Simulation summary

Calculations on YAgSe2 (P2_12_12_1) with PET-OMat-S (machine-learned potential) yield a lowest zone-center optical phonon frequency (negative if imaginary) of 31.93 1/cm.